reaction MoCp2Cl2* + H* → MoCpCl2* + CpH* on Mo(110) precovered with 11.4 H per nm², 1.75 nm² cell; RPBE//rev-vdW-DF2 (remark: the clean surface was searched harder than the layer; only an estimate, as no saddle converged; it binds differently on the clean surface; the clean surface's cell may differ in width; the clean surface's value is doubtful); energy of the transition state less that on the clean surface, both relative to the gas 0.76 eV
amorphous indium gallium zinc oxide with an atomic ratio of In:Ga:Zn = 4:1:1, O atom (of a hydroxyl; neighbours Ga at 2.12 Å (which has 5 O), In at 2.19 Å (6 O), In at 2.29 Å (6 O); H at 0.986 Å; 0.99 Å from the defect) at interstitial H (charge +1; as a hydroxyl; nearest metals Ga at 2.7 Å, Ga at 2.7 Å, In at 2.8 Å, In at 2.8 Å and In at 3.0 Å), 1 eV broadening, energy scale calibrated to ZnO's measured peak; LAK with a full core hole on r2SCAN geometries (remark: such values missed their lab check; a learned potential made the glass); onset of the O K-edge absorption (where the cross-section reaches 0.25 Mb) 533.45 eV; centroid of the O K-edge absorption (over 528 to 548 eV) 539.63 eV; peak energy of the O K-edge absorption (1st of 2 peaks) 535.1 eV; peak energy of the O K-edge absorption (2nd of 2 peaks) 539.4 eV
hexagonal La₂O₃ with a bare (0001) surface, F atom (in F4S; bonded to S, and to La of the surface; F-S 1.85 Å, F-surface La 2.73 Å) of reacted SF6 (split into F4S (on La) and 2 × F (on La)), coverage 0.83 per nm²; r2SCAN on r2SCAN+rVV10 geometries (remark: other products may be lower; a little less sure, as it converged slowly); Bader charge of F (with the core hole, counting its charge) 0.00 e; adsorbate's gain of Bader electrons with the core hole (which overstates the charge transfer) 0.12
a-In-Al-Zn-O (In:Al:Zn = 3:1:2) containing an H_i defect; DD-PBE0 (remark: a learned potential made the glass; not checked against measurements; leaves out levels buried in the valence band; some of its traps are shallow in r2SCAN, and may ionise in a larger cell); standard deviation over sites of the filled Kohn-Sham defect level (charge -1, as a hydroxyl beside two trapped electrons) 0.45 eV
bond scission of adsorbed Al(CH₂CHCH₂)I₂ that gives AlI₂* and CH₂CHCH₂* on the Al-terminated (100) surface of NiAl; rev-vdW-DF2; Al-C distance in the transition state (breaking bond) 2.57 Å; magnitude of the transition state's imaginary frequency (rigid slab) 85 cm-1; net Bader charge on the adsorbate in the transition state -2.57 e; zero-point correction to the forward barrier -0.02 eV
ordered Hf₀.₅Zr₀.₅O₂ (Pc), Si_Hf–N_O complex, polar orthorhombic phase, Hf and Zr in alternate (001) planes, charge 0, spin 1/2, on the O site with 2 Hf and 1 Zr at a mean 2.11 Å, about C1 symmetry, nucleus: O with 2 Zr at 2.11 to 2.34 Å and 2 Hf at 2.15 to 2.22 Å, 2.9 Å from the atom with the most spin; DD-PBE0 on HSE06 geometries (remark: this charge is never the stable one); isotropic ¹⁷O hyperfine coupling a -6.34 MHz; axial ¹⁷O hyperfine coupling b (A∥ = a + 2b) -2.92 MHz; quadrupole coupling eQVzz/h of ¹⁷O -1.52 MHz; net spin on the atom (in its Voronoi cell) 0.017 electrons
amorphous indium gallium zinc oxide with an atomic ratio of In:Ga:Zn = 1:3:6, Ga atom (bonded to 4 O; 3.32 Å from the defect) at an O vacancy holding one H (charge -1; as H on metal; the missing O was bonded to 1 Ga and 3 Zn; nearest metals Zn at 1.5 Å, Ga at 1.7 Å, Zn at 2.0 Å, Zn at 2.3 Å and Ga at 3.4 Å); DFT (r2SCAN) (remark: such values missed their lab check; a learned potential made the glass; metals trap two of the electrons, and in HSE06 such forms are almost never as stable as charge +1); quadrupole coupling C_Q of ⁷¹Ga -12.3 MHz; field-gradient asymmetry η 0.53
β-Ga2O3 (C2/m), Hf on Ga's site next to Zn on Ga's site, in its lowest form at each charge; DD-r2SCAN (remark: its two charges lie on unlike sites or axes; not checked against measurements); transition level above valence band (+1/0) 1.28 eV; pressure coefficient of the transition level's height above the valence band (+1/0) -1 meV/GPa; pressure coefficient of the transition level's depth below the conduction band (+1/0) 46 meV/GPa
gas-phase abstraction Cu(CH3NC(CH3)NCH3) + H → Cu(CH₃NC(CH₃)NCH₂) + H₂, Me-amd: N,N'-dimethylacetamidinate; transition-state theory with Eckart tunneling on PBE0-D3(BJ)//ωB97X-D3(BJ) (remark: not checked against measurements; in ωB97M-V at 300 °C it's limited by collisions, so only an upper bound; overstated, as the saddle lies below the reactants); log10 of the rate constant in cm³ molecule⁻¹ s⁻¹ (100 °C, high-pressure limit) -8.7; log10 of the rate constant in cm³ molecule⁻¹ s⁻¹ (200 °C, high-pressure limit) -8.6; log10 of the rate constant in cm³ molecule⁻¹ s⁻¹ (300 °C, high-pressure limit) -8.6; log10 of the rate constant in cm³ molecule⁻¹ s⁻¹ (400 °C, high-pressure limit) -8.5
F at an interstitial site in amorphous Ga-Zn oxide (Ga:Zn = 2:1 at. ratio), at a site where it rests at charge -1 as a fluoride ion, with F bonded to Ga at 1.84 Å, Fermi level at the conduction band minimum, against ½F2; HISS (remark: a learned potential made the glass; not checked against measurements; one site in one model); formation energy (charge -1) -3.82 eV
Ta(NMe2)5 adsorbed on fluorinated anatase TiO2(101), with 5.2 terminal F and 5.2 bridging F per nm², coverage 0.86 per nm², intact; r2SCAN+rVV10 (remark: the gap nearly closes, so it's sensitive to the cell and method); deformation energy of the surface 0.79 eV; deformation energy of the adsorbate 0.86 eV; interaction energy of the deformed adsorbate and surface -3.36 eV; nonlocal dispersion term of the adsorption energy -0.82 eV
Ta adatom on a free-standing 1H-MoSe₂ monolayer with two neighbouring V_Se2 column vacancies, top and bottom Se missing in each; r2SCAN+rVV10 (remark: this method missed its lab check; at its deepest site the atom has taken the place of one Mo, which it pushed off); binding energy (at its deepest site, against the free atom, positive if bound) 7.72 eV; energy relative to bulk Ta (at its deepest site) 0.59 eV; energy relative to an adatom on the pristine sheet (at its deepest site) -5.21 eV
reaction Ir(EtCp)(chd)* → Ir(EtCp)* + chd* on Ir(211) precovered with 7.7 NH per nm², 1.82 nm² cell, chd: 1,3-cyclohexadiene; rev-vdW-DF2 (remark: this method missed its lab check on clean surfaces' barriers; the barrier may be too high, as the path starts above the reactants' lowest state); energy of the transition state relative to the gas-phase reactant -0.78 eV
outward O diffusion at IrSi(011) (Si-terminated), axes b < a < c, the most weakly bound atom of an adsorbed layer of 10.2 O atoms/nm² (8 per cell), with the others left on the surface, from its most stable site up to 2.15 Å deep to that on the surface; BEEF-vdW + harmonic transition-state theory on rescaled rev-vdW-DF2 geometries and vibrations (remark: not checked against measurements; the layer reconstructs the surface, and other reconstructions may be lower; a whole plane shifted sideways, so it may depend on the slab's size; the highest saddle may be that of a move along the surface; the saddle leads to a state with a displaced host atom); log10 of the rate constant in s⁻¹ (200 °C) -3.4; log10 of the rate constant in s⁻¹ (300 °C) -0.5; log10 of the rate constant in s⁻¹ (400 °C) 1.5
As vacancy close to the GaAs(110)/HfO₂ interface, 0.9 Å into the GaAs from interface 1, the upper (110) face of GaAs against HfO2, at a site bonded to 3 Ga + 1 Hf; hybrid DFT (HSE06) (remark: one site in one model; includes a wider rearrangement of the stack; the defect moves or rebonds away from this site; not converged with the cell's size; this method missed its lab check); transition level above valence band of GaAs (-1/-3) 1.04 eV; transition level below conduction band of GaAs (-1/-3) 0.21 eV; transition level above valence band of amorphous HfO2 (-1/-3) 4.53 eV; transition level below conduction band of amorphous HfO2 (-1/-3) 1.03 eV
amorphous indium gallium zinc oxide with an atomic ratio of In:Ga:Zn = 3:2:1, O atom (bonded to 2 In and 1 Ga; 2.82 Å from the defect) at interstitial H (charge -1; as a hydroxyl; nearest metals Ga at 2.3 Å, In at 2.3 Å, In at 2.6 Å, In at 2.9 Å and Ga at 2.9 Å); HSE06 on r2SCAN geometries (remark: such values missed their lab check; a learned potential made the glass; it may ionize in a larger cell; metals trap two of the electrons, and in HSE06 such forms are almost never as stable as charge +1); quadrupole coupling C_Q of ¹⁷O 6.03 MHz